First-principles data

Calculations on BaP3 (space group C2/m, monoclinic) (+2% biaxial strain in the (100) plane) with TASK yield a calculated VBM–CBM gap of 1.29 eV.
Calculations on Ruddlesden–Popper Sr3Ti2O7 (space group I4/mmm) (+0.75% shear strain between [100] and [001]) with HSE yield a calculated VBM–CBM gap of 3.43 eV. In experiments on unstrained Sr3Ti2O7 (layered perovskite, I4/mmm), the band gap is 3.2 eV.
Calculations on ordered Ta0.5Nb0.5N (space group Pmm2, orthorhombic) with HSE yield a calculated VBM–CBM gap of 0.89 eV.
Calculations on wurtzite-derived Mg2SbN3 with HSE yield a calculated VBM–CBM gap of 2.70 eV.
With r²SCAN, we obtain for InAl2P2As (space group I-4m2, tetragonal) (-3.6% uniaxial strain along [110]) a calculated VBM–CBM gap of 1.50 eV.
With HSE, we obtain for rhombohedral BaTiO3 (space group R3m) (+1.5% uniaxial strain along [11-20]) a calculated VBM–CBM gap of 3.78 eV. Experiment gives unstrained BaTiO3 (P4mm) a band gap of 3.4 eV.
Calculations on In10PN (space group P2/m, monoclinic) with GGA-PBEsol yield a calculated VBM–CBM gap of 0.00 eV.
Calculations on Ti4Ru3Cu (space group Pmmm, orthorhombic) with HSE yield a calculated VBM–CBM gap of 0.00 eV.
With BEEF-vdW, we obtain for ZrPt2S2Se4 (space group Cm) a calculated VBM–CBM gap of 0.76 eV.
With HSE, we obtain for ordered MgZn0.5Cd0.5PtO4 (space group Imm2, orthorhombic) (+1% uniaxial strain along [010], other dimensions held) a calculated VBM–CBM gap of 2.70 eV.
Calculations on GaB3N4 (space group Pm, monoclinic) with HSE yield a calculated VBM–CBM gap of 3.74 eV.
With HSE, we obtain for ordered Cd0.2Zn0.8Se0.2Te0.8 (space group R3m, rhombohedral) a calculated VBM–CBM gap of 1.30 eV.
With DSH, we obtain for 2H-ZnS a calculated VBM–CBM gap of 4.00 eV. Experimentally, it has a band gap of 3.89 eV (2H).
Calculations on LiCuAl2Se4 (space group I-4) with MS0 yield a calculated VBM–CBM gap of 2.32 eV.
Calculations on chalcopyrite ZnSiN2 (+1% biaxial strain in the (001) plane) with HSE yield a calculated VBM–CBM gap of 4.53 eV.
With DFT-LDA, we obtain for NaTaOCl4 (space group C2) (-0.8% biaxial strain in the (100) plane) a calculated VBM–CBM gap of 2.53 eV.
Calculations on Pt2Cu3Al3 (space group P-62m, hexagonal) (on the lattice of Ni2Cu3Al3) with GGA-PBEsol yield a calculated VBM–CBM gap of 0.00 eV.
With revTPSS, we obtain for Mg2ZnO3 (space group I4/mmm, tetragonal) (at 16 GPa) a calculated VBM–CBM gap of 2.87 eV.
Calculations on Ca2RuZn3 (space group R-3m, rhombohedral) with GGA-PBEsol yield a calculated VBM–CBM gap of 0.00 eV.
Calculations on MgSeO4 (space group Cmcm, orthorhombic) with MN12-SX yield a calculated VBM–CBM gap of 5.55 eV.
With r2SCAN+SOC, we obtain for AuBe5-type ZrCu5 a calculated VBM–CBM gap of 0.00 eV.
Calculations on ordered Mg0.8Zn0.2Se (space group I4/m, tetragonal) with r2SCAN+D3(BJ) yield a calculated VBM–CBM gap of 1.57 eV.
Calculations on In5N2PAs2 (space group R3m, rhombohedral) (+1.6% biaxial strain in the (0001) plane) with HISS yield a calculated VBM–CBM gap of 0.00 eV.
Calculations on TaNbMo2 (space group P4/mmm) with HSEsol+SOC yield a calculated VBM–CBM gap of 0.00 eV.
With HSE, we obtain for VS (space group Pnma, orthorhombic) (-0.5% biaxial strain in the (001) plane) a calculated VBM–CBM gap of 0.00 eV.
Calculations on AgAl3As2Te2 (space group P-4m2, tetragonal) with DSH yield a calculated VBM–CBM gap of 1.80 eV.
With r2SCAN+rVV10, we obtain for AlBNAs (space group Amm2, orthorhombic) a calculated VBM–CBM gap of 1.61 eV.
With GGA-PBEsol, we obtain for ordered In0.5Ga0.5 (space group P2_1/m, monoclinic) a calculated VBM–CBM gap of 0.00 eV.
With r²SCAN, we obtain for TiSnTe (space group P4/nmm, tetragonal) a calculated VBM–CBM gap of 0.00 eV.
With M06-HF, we obtain for wurtzite MgTe (space group P63mc) (+1.5% shear strain between [11-20] and [0001]) a calculated VBM–CBM gap of 7.48 eV. In the lab, unstrained MgTe (β, wurtzite, P63mc) shows a band gap of 3.49 eV (direct).
Calculations on ordered Sc0.75Al0.25N (space group Cmmm, orthorhombic) with HSE yield a calculated VBM–CBM gap of 1.31 eV.
With HSE, we obtain for Ba2Y2LiAg3 (space group I4mm, tetragonal) a calculated VBM–CBM gap of 0.00 eV.